formula; symmetry; functional; remark; result
hexagonal Ag3B; P6322; DFT-PBEsol; doubtful; phonon-limited resistivity at 300 K 80.8 μΩ cm
tetragonal HfTa2WO10; P4mm; DFT-r2SCAN; without LO-TO splitting; top optical phonon 1032 cm-1